Computed values

Au5SnAs2 [Immm]
functional: GGA-PBEsol
volume per atom: 19 Å^3/atom